formula & space group & functional & remark & formation energy from the elements [eV/atom] \\
\hline
In₆AlP₅Sb₂ & R3m & optB88-vdW & doubtful: it includes the strain energy of another functional's geometry & -0.17 \\
TaV4Pd & Cmmm & optPBE-vdW & - & -0.07 \\
ScCu₅ intermetallic & P6/mmm & PET-MAD-S 1.6 (machine-learned potential) & - & -0.15 \\
yttrium aluminum indium nitride (YAl₂InN₄) & C2/m & DFT-PBEsol & - & -0.98 \\
Ba₂NiSbO₆ & Fm3̄m & TM & - & -2.07 \\
nickel silver silicide (Ni₂AgSi) & P4/mmm & rev-vdW-DF2 & doubtful: it includes the strain energy of another functional's geometry & -0.26 \\
Cd₈SeTe₇ & Pmm2 & WC & doubtful: it includes the strain energy of another functional's geometry & -0.39 \\
MgSn₂ intermetallic & C2/m & DFT-r2SCAN & - & 0.04 \\